Simulation summary

Task: estimate the harmonic transition-state theory on RPBE//rev-vdW-DF2 result for the reaction Ir(CH2CHCHCH2)(Cp)* → Ir(CH2CHCHCH2)* + (Cp)* on Ir(111) (remark: the saddle is mainly another motion than the bond's breaking; the reactant is unbound in this method, so this means little).
Answer: log₁₀ of the forward rate constant k_f (s⁻¹) at 200 °C 0.4, log₁₀ of the forward rate constant k_f (s⁻¹) at 300 °C 2.6 and log₁₀ of the forward rate constant k_f (s⁻¹) at 400 °C 4.1

Q: What does r²SCAN on r²SCAN+rVV10 geometries give for the adsorbed product of the step O-H* + HfCl4 → O-HfCl3* + HCl on hydroxylated m-ZrO2(001) slab with 7.5 bridge-bonded OH per nm² of surface (θ = 0.93 nm⁻²) (remark: the product may have lower forms)?
A: The ΔVL on adsorption with respect to the adsorbate-free substrate is 1.12 eV.

Task: estimate the DFT-r2SCAN result for the P_O defect in bixbyite indium oxide (defect charge of +1) (remark: such values missed their lab check, which had only other elements).
Answer: initial-state In 3d core-level binding energy shift relative to the pristine crystal for an atom 2.3 Å from the defect center 0.65 eV, initial-state In 3d core-level binding-energy shift relative to the perfect crystal (single atom 2.5 Å from the defect center, lower value of the 2 inequivalent sites at that distance) 0.28 eV, initial-state In 3d core-level binding energy shift relative to the pristine crystal for an atom 2.5 Å from the defect center (higher value of 2 inequivalent site types at that distance) 0.40 eV, In 3d E_B(defective) − E_B(pristine), initial state only, single atom, 3rd highest value of 3 kinds of site at 3.3 Å from the defect centre 0.34 eV, In 3d BE shift vs. defect-free bulk in the initial-state approximation (single atom 3.3 Å from the defect centre, 2nd highest in value of 3 environments at this distance) 0.41 eV and initial-state ΔE_B(In 3d), defective minus perfect crystal, for a single atom 3.3 Å from the defect centre (highest signed value of 3 site types there) 0.77 eV

Q: What does r²SCAN ΔSCF give for the O_i–Al_Ga pair in IGZO (InGaZnO4) in #10 (Ga and Zn ordered in rows, charge 0, on the O site with 1 Ga at 1.94 Å and 3 In at 2.21 to 2.23 Å, atom: O with 1 O at 1.45 Å, 1 Al at 1.83 Å and 1 In at 2.19 Å, part of the defect) (remark: such values missed their lab check)?
A: The O 1s XPS chemical shift vs. the mean of all oxygen sites in the defect-free crystal is 1.74 eV, the O 1s initial-state CLS vs. site-averaged O in the defect-free host is 1.20 eV and the final-state contribution to the O 1s core-level shift relative to the average over O sites in the perfect crystal is 0.54 eV.

Task: estimate the r²SCAN+rVV10 result for bis(tert-butylimido)bis(dimethylamido)molybdenum adsorbed on a full inhibitor layer of (dimethylamino)trimethylsilane (bound by SiMe3(NMe2) + H* → SiC3H9* + C2H7N; 2.8 per nm²) on amorphous SiO2 with 4.1 OH/nm² (supercell area of 1.45 nm²) (remark: one patch of a glass that a learned potential made; the slab has a lower form).
Answer: shortest H–C distance between the molecule and an inhibitor (H in the molecule, C in the inhibitor) 2.62 angstrom, height of the precursor Mo atom above the topmost heavy atom of the undisturbed layer 1.8 angstrom and net molecular charge in the adsorbed state (Bader partitioning) 0.01 e

Q: What does DFT-r2SCAN give for a single H trapped at an O vacancy in amorphous In–Hf–O with an In:Hf cation ratio of 5:1 (charge state +1, H bonded to two In atoms (1.96 and 1.98 Å), closest O 2.80 Å away from H) (remark: a learned potential made the glass; this method's wavenumbers just missed their lab check)?
A: The maximum harmonic vibrational wavenumber of H is 1303 cm-1 and the Q_B(H) is -0.50 e.

Task: estimate the RPBE on r²SCAN geometries result for Sn at an Ta site in a-Ru37Ta37N26 (arithmetic mean over sites) (remark: not checked against measurements; a learned potential made the glass; some hops differ from the host atom's; only 1 site gave a value; sites were chosen for an easy hop of the host's atom).
Answer: E_b(solute–V_Ta), neighbouring pair, positive for attraction 0.28 eV and vacancy-mechanism activation energy referenced to Ta self-diffusion, ΔE_m − E_b with E_b positive for attraction -0.95 eV

Task: estimate the a collision-limit estimate on ωB97M-V//PBE0-D3(BJ) result for the gas-phase reaction As(NMe2)3 → As(NMe2)2 + NMe2 (remark: not checked against measurements).
Answer: log10 of an upper bound on the high-pressure rate constant in s⁻¹ at 200 °C -5.7, log10 of an upper bound on the high-pressure rate constant in s⁻¹ at 300 °C -1.1 and log10 of an upper bound on the high-pressure rate constant in s⁻¹ at 400 °C 2.0